- Ag₆Zn₇ [#166], (101̄1)-oriented surface: DFT-r2SCAN work function φ 4.40 eV